Computed values

With WC, we obtain for the (100) surface plane of BaPtSi3 [I4mm, tetragonal] (8.8 Å film) (remark: doubtful: it includes the strain energy of another functional's geometry) a γ_surf of 1.04 J/m².